- amorphous InGaZnO4 (cooled at 270 K/ps), In atom (bonded to 4 O; 3.07 Å from the defect) at interstitial H (charge -1; as H on metal; nearest metals Zn at 1.7 Å, In at 1.9 Å, Ga at 2.9 Å, In at 3.1 Å and Ga at 3.5 Å): HSE06 on r²SCAN geometries (remark: such values missed their lab check, which had only other elements; a learned potential made the glass; usually not the lowest form at this charge; includes a lasting rearrangement of the glass; the sign means little, as η is near 1) ¹¹⁵In quadrupolar coupling constant C_Q -242 MHz
- In₂O₃ with an amorphous structure, In atom (bonded to 5 O; 3.40 Å from the defect) at interstitial H (charge -1; as H on metal; nearest metals In at 1.8 Å, In at 2.0 Å, In at 3.1 Å, In at 3.4 Å and In at 3.4 Å): DFT (r2SCAN) (remark: such values missed their lab check, which had only other elements; a learned potential made the glass; usually not the lowest form at this charge; includes a lasting rearrangement of the glass) ¹¹⁵In quadrupolar coupling constant C_Q -55 MHz, electric field gradient asymmetry parameter 0.41
- amorphous 2:1:1 indium-gallium-zinc oxide, In atom (bonded to 5 O at 2.04 to 2.18 Å), pristine, quenched model 6: LAK on r²SCAN geometries (remark: such values missed their lab check, which had only other elements; a learned potential made the glass) ¹¹⁵In quadrupolar coupling constant C_Q 255 MHz
- a-InGaO (In:Ga = 1:1), In atom (bonded to 5 O at 2.05 to 2.29 Å), pristine, quenched model 2: HSE06 on r²SCAN geometries (remark: such values missed their lab check, which had only other elements; a learned potential made the glass; the sign means little, as η is near 1) ¹¹⁵In quadrupolar coupling constant C_Q -270 MHz
- a-InGaO (In:Ga = 3:1), In atom (bonded to 5 O; 3.74 Å from the defect) at an O vacancy (charge 0; the missing O was bonded to 2 In and 1 Ga; nearest metals Ga at 1.6 Å, In at 2.2 Å, In at 2.6 Å, Ga at 3.0 Å and In at 3.6 Å): LAK on r²SCAN geometries (remark: such values missed their lab check, which had only other elements; a learned potential made the glass; the sign means little, as η is near 1) ¹¹⁵In quadrupolar coupling constant C_Q -328 MHz
- amorphous 3:1:2 indium-gallium-zinc oxide, In atom (bonded to 6 O at 2.14 to 2.39 Å), pristine, quenched model 6: HSE06 on r²SCAN geometries (remark: such values missed their lab check, which had only other elements; a learned potential made the glass) ¹¹⁵In quadrupolar coupling constant C_Q 186 MHz
- amorphous 4:2:3 indium-gallium-zinc oxide, In atom (bonded to 4 O; to 5 O without the defect; 2.22 Å from the defect) at an O vacancy (charge +2; the missing O was bonded to 1 In, 1 Ga and 1 Zn; nearest metals Zn at 2.2 Å, In at 2.2 Å, Ga at 2.3 Å, Zn at 3.3 Å and In at 3.4 Å): HSE06 on r²SCAN geometries (remark: such values missed their lab check, which had only other elements; a learned potential made the glass) ¹¹⁵In quadrupolar coupling constant C_Q 294 MHz
- amorphous 10:1:1 indium-gallium-zinc oxide, In atom (bonded to 4 O; 3.83 Å from the defect) at interstitial H (charge +1; as a hydroxyl; nearest metals Zn at 2.2 Å, In at 2.6 Å, In at 2.7 Å, In at 2.8 Å and In at 2.9 Å): HSE06 on r²SCAN geometries (remark: such values missed their lab check, which had only other elements; a learned potential made the glass) ¹¹⁵In quadrupolar coupling constant C_Q -152 MHz
- amorphous 5:1:6 indium-gallium-zinc oxide, In atom (bonded to 6 O; 2.63 Å from the defect) at interstitial H (charge +1; as a hydroxyl; nearest metals Zn at 2.6 Å, Zn at 2.6 Å, In at 2.6 Å, Zn at 2.8 Å and Zn at 2.8 Å): HSE06 on r²SCAN geometries (remark: such values missed their lab check, which had only other elements; a learned potential made the glass; includes a lasting rearrangement of the glass) ¹¹⁵In quadrupolar coupling constant C_Q 99 MHz
- amorphous In-Zn oxide (In:Zn = 1:1), In atom (with a share of the trapped electrons; neighbours O at 2.17, 2.20, 2.21, 2.21 and 2.37 Å; nearest metal In at 2.87 Å; 4.89 Å from the defect) at interstitial H (charge -1; as a hydroxyl; nearest metals Zn at 2.5 Å, Zn at 2.6 Å, Zn at 2.7 Å, In at 2.8 Å and Zn at 3.0 Å): DFT (r2SCAN) (remark: such values missed their lab check, which had only other elements; a learned potential made the glass; it may ionize in a larger cell; metals trap two of the electrons, and in HSE06 such forms are almost never as stable as charge +1; includes a lasting rearrangement of the glass) ¹¹⁵In quadrupolar coupling constant C_Q 185 MHz, electric field gradient asymmetry parameter 0.24
- amorphous In-Ga-Zn oxide (In:Ga:Zn = 1:1:2), In atom (bonded to 5 O; 3.16 Å from the defect) at an O vacancy (charge 0; the missing O was bonded to 2 In and 2 Zn; nearest metals Zn at 1.7 Å, In at 2.0 Å, In at 2.1 Å, Zn at 2.4 Å and In at 3.2 Å): LAK on r²SCAN geometries (remark: such values missed their lab check, which had only other elements; a learned potential made the glass) ¹¹⁵In quadrupolar coupling constant C_Q -117 MHz
- a-InGaO (In:Ga = 1:5), In atom (bonded to 6 O at 2.05 to 2.36 Å), pristine, quenched model 1: r²SCAN with semicore states (remark: such values missed their lab check, which had only other elements; a learned potential made the glass) ¹¹⁵In quadrupolar coupling constant C_Q 301 MHz
- amorphous 4:1:1 indium-gallium-zinc oxide, In atom (bonded to 5 O; 3.75 Å from the defect) at interstitial H (charge -1; as H on metal; nearest metals In at 1.9 Å, In at 2.0 Å, Ga at 2.8 Å, In at 3.0 Å and In at 3.1 Å): LAK on r²SCAN geometries (remark: such values missed their lab check, which had only other elements; a learned potential made the glass; usually not the lowest form at this charge) ¹¹⁵In quadrupolar coupling constant C_Q 282 MHz
- amorphous 2:1:2 indium-gallium-zinc oxide, In atom (bonded to 4 O at 2.03 to 2.08 Å), pristine, quenched model 4: LAK on r²SCAN geometries (remark: such values missed their lab check, which had only other elements; a learned potential made the glass) ¹¹⁵In quadrupolar coupling constant C_Q -169 MHz
- amorphous In-Ga oxide (In:Ga = 2:1), In atom (with a share of the trapped electrons; neighbours O at 2.14, 2.18, 2.32, 2.33 and 2.36 Å; nearest metal Ga at 2.64 Å; 5.54 Å from the defect) at an O vacancy holding one H (charge -1; as H on metal; the missing O was bonded to 2 In and 1 Ga; nearest metals In at 1.8 Å, In at 2.2 Å, Ga at 2.9 Å, Ga at 3.2 Å and Ga at 3.2 Å): HSE06 on r²SCAN geometries (remark: such values missed their lab check, which had only other elements; a learned potential made the glass; it may ionize in a larger cell; metals trap two of the electrons, and in HSE06 such forms are almost never as stable as charge +1) ¹¹⁵In quadrupolar coupling constant C_Q -339 MHz, electric field gradient asymmetry parameter 0.34
- amorphous 2:3:1 indium-gallium-zinc oxide, In atom (bonded to 5 O and 1 H; to 6 O without the defect; 2.03 Å from the defect) at an O vacancy holding one H (charge +1; as H on metal; the missing O was bonded to 1 In and 2 Ga; nearest metals Ga at 1.7 Å, In at 2.0 Å, Ga at 2.8 Å, Ga at 2.9 Å and Ga at 3.3 Å): HSE06 on r²SCAN geometries (remark: such values missed their lab check, which had only other elements; a learned potential made the glass) ¹¹⁵In quadrupolar coupling constant C_Q 317 MHz
- amorphous 2:1:3 indium-gallium-zinc oxide, In atom (bonded to 6 O at 2.09 to 2.25 Å), pristine, quenched model 1: r²SCAN with semicore states (remark: such values missed their lab check, which had only other elements; a learned potential made the glass) ¹¹⁵In quadrupolar coupling constant C_Q -145 MHz
- amorphous 1:3:2 indium-gallium-zinc oxide, In atom (bonded to 5 O; 3.98 Å from the defect) at an O vacancy holding two H (charge +2; as one H on metal and a hydroxyl; the missing O was bonded to 2 In, 1 Ga and 1 Zn; nearest metals Ga at 1.7 Å, In at 2.2 Å, Zn at 2.6 Å, In at 2.7 Å and Ga at 3.7 Å): LAK on r²SCAN geometries (remark: such values missed their lab check, which had only other elements; a learned potential made the glass) ¹¹⁵In quadrupolar coupling constant C_Q -91 MHz
- amorphous 5:1:3 indium-gallium-zinc oxide, In atom (bonded to 6 O at 2.09 to 2.26 Å), pristine, quenched model 1: DFT (r2SCAN) (remark: such values missed their lab check, which had only other elements; a learned potential made the glass) ¹¹⁵In quadrupolar coupling constant C_Q 114 MHz, electric field gradient asymmetry parameter 0.80
- amorphous In-Ga-Zn oxide (In:Ga:Zn = 3:1:1), In atom (bonded to 6 O at 2.07 to 2.29 Å), defect-free, quenched sample 1: r²SCAN with semicore states (remark: such values missed their lab check, which had only other elements; a learned potential made the glass) ¹¹⁵In quadrupolar coupling constant C_Q 142 MHz
- a-InZnO (In:Zn = 5:1), In atom (bonded to 5 O at 2.03 to 2.29 Å), pristine, quenched model 2: DFT (r2SCAN) (remark: such values missed their lab check, which had only other elements; a learned potential made the glass) ¹¹⁵In quadrupolar coupling constant C_Q 289 MHz, electric field gradient asymmetry parameter 0.26
- a-InZnO (In:Zn = 2:1), In atom (bonded to 6 O at 2.11 to 2.26 Å), pristine, quenched model 2: HSE06 on r²SCAN geometries (remark: such values missed their lab check, which had only other elements; a learned potential made the glass) ¹¹⁵In quadrupolar coupling constant C_Q 167 MHz
- a-InZnO (In:Zn = 1:2), In atom (bonded to 6 O at 2.14 to 2.37 Å), pristine, quenched model 2: LAK on r²SCAN geometries (remark: such values missed their lab check, which had only other elements; a learned potential made the glass; the sign means little, as η is near 1) ¹¹⁵In quadrupolar coupling constant C_Q -164 MHz